| Crystal | System | Method | Remark | Reaction enthalpy at 298 K [eV] |
|---|---|---|---|---|
| reaction MoCp(CO)2(NO)(g) + 1/9 NH3(g) → Mo(s) + 5/6 CpH(g) + 17/6 CO(g) + 5/9 N2(g) + 1/6 H2O(g) | - | CCSD(T) with measured sublimation enthalpies | - | -0.29 |
| reaction Ti(CH3)2Cp2(g) + 2 SiH3CH3(g) → TiSi2(s) + 14/3 CH3CCH(g) + 14/3 H2(g) | - | ωB97M(2) with measured sublimation enthalpies and rev-vdW-DF2's formation energy of the solid | the same calculation in ωB97M-V missed its lab check | 7.70 |
| the reaction Ir(cod)Cp(g) + 23/5 N2H4(g) → Ir(s) + 46/5 HCN(g) + 11/2 H2(g) + 19/5 CH4(g) | cod: 1,5-cyclooctadiene | CCSD(T) with measured sublimation enthalpies | - | 2.84 |
| reaction WOCl4(g) + 3 HCOOH(g) → W(s) + 3 CO2(g) + 4 HCl(g) + H2O(g) | - | CCSD(T) with measured sublimation enthalpies | - | 0.18 |
| reaction Ni(EtCp)2(g) + 28 N2O(g) → Ni(s) + 14 CO2(g) + 9 H2(g) + 28 N2(g) | - | ωB97M-V with measured sublimation enthalpies | this method missed its lab check | -83.83 |
| reaction Pt(MeCp)(CH3)3(g) + 26 H2O2(g) → Pt(s) + 9 CO2(g) + 34 H2O(g) | - | ωB97M(2) with measured sublimation enthalpies | the same calculation in ωB97M-V missed its lab check | -87.24 |
| reaction Rh(MeCp)(chd)(g) + 63/2 H2O2(g) → Rh(s) + 12 CO2(g) + 39 H2O(g) | chd: 1,3-cyclohexadiene | CCSD(T) with measured sublimation enthalpies | - | -104.77 |